{"compound": "GdSc23PTe12S23", "space_group": "Pm", "method": "r²SCAN+rVV10", "net magnetic moment μ [Bohr magnetons per atom]": 0.00}
{"compound": "rhombohedral Hf₃Zr₂Hg₂C₂N₂", "space_group": "R3̄m, rhombohedral", "method": "r²SCAN", "net magnetic moment μ [Bohr magnetons per atom]": 0.00}